First-principles data

## Li<sub>4</sub>TiO<sub>4</sub> (lithium orthotitanate) (Cmcm, orthorhombic)
r²SCAN results
bulk modulus divided by modulus of rigidity: 1.89
longitudinal sound velocity v<sub>L</sub>: 7.51 km s⁻¹
transverse elastic wave velocity v<sub>t</sub>: 4.19 km s⁻¹
mean sound velocity v<sub>m</sub>: 4.66 km s⁻¹
Debye temperature θ<sub>D</sub>: 647 K
minimum phonon thermal conductivity: 1.9 W m-1 K-1

## SrRhAsO<sub>6</sub> (P312, trigonal)
r²SCAN results
bulk modulus divided by modulus of rigidity: 2.28
longitudinal sound velocity v<sub>L</sub>: 5.94 km s⁻¹
transverse elastic wave velocity v<sub>t</sub>: 3.13 km s⁻¹
mean sound velocity v<sub>m</sub>: 3.50 km s⁻¹
Debye temperature θ<sub>D</sub>: 441 K
minimum phonon thermal conductivity: 1.2 W m-1 K-1